We ran r2SCAN+rVV10 on Cr₄Al₂₃ (space group P6₃/mmc, No. 194) and found that its electronic DOS in a window of about ±0.4 eV centered on the Fermi energy is 0.462 states/eV per atom. When HfN (space group P6₃/mmc, No. 194) (-1.5% uniaxial strain along [0001]) is calculated with HSE06 hybrid DFT, the electronic DOS in a window of about ±0.2 eV centered on the Fermi energy is 0.190 states/eV per atom, the strain energy Es is 4.682 meV atom⁻¹ and the uniaxial stress σ (positive in tension) is -8.743 GPa. We ran DFT (PBEsol) on KTP-type RbTiPO₅ (at 5 GPa) (remark: without LO-TO splitting) and found that its top zone-centre optical mode is 1120 cm⁻¹. We ran HSE06 hybrid DFT on In₅Al₃P₄Sb₄ (space group R3m, No. 160) (-0.8% biaxial strain in the (0001) plane) and found that its theoretical smallest valence-to-conduction band gap at the same k-point is 0.232 eV, its strain energy Es is 1.461 meV atom⁻¹ and its average in-plane stress (tensile positive) is -1.043 GPa.